compound; space group; functional; result
RaBeSiO4; No. 8; DFT-r2SCAN; "field gradient Vzz (Ra) 11.1 ×10²¹ V/m²; field gradient's asymmetry (Ra) 0.40; field gradient Vzz (Be) 0.024 ×10²¹ V/m²; field gradient's asymmetry (Be) 0.65; quadrupole coupling size (Be) 0.031 MHz; highest NQR line (Be) 0.016 MHz"
Rb2YInCl6 (rubidium yttrium indium chloride); No. 14; r²SCAN+rVV10; "field gradient Vzz (Rb) -1.81 ×10²¹ V/m²; field gradient's asymmetry (Rb) 0.67; quadrupole coupling size (Rb) 5.84 MHz; highest NQR line (Rb) 3.13 MHz; field gradient Vzz (Y) -0.78 ×10²¹ V/m²; field gradient's asymmetry (Y) 0.97"
Ba2ZnCl6 (barium zinc chloride); No. 14; r²SCAN+rVV10; "field gradient Vzz (Ba) 3.78 ×10²¹ V/m²; field gradient's asymmetry (Ba) 0.71; quadrupole coupling size (Ba) 21.6 MHz; highest NQR line (Ba) 11.7 MHz; field gradient Vzz (Zn) 3.09 ×10²¹ V/m²; field gradient's asymmetry (Zn) 0.97"
NbCoP (niobium cobalt phosphide); No. 62; DFT-r2SCAN; "field gradient Vzz (Nb) 3.51 ×10²¹ V/m²; field gradient's asymmetry (Nb) 0.99; quadrupole coupling size (Nb) 27.2 MHz; highest NQR line (Nb) 4.15 MHz; field gradient Vzz (Co) 1.54 ×10²¹ V/m²; field gradient's asymmetry (Co) 0.90"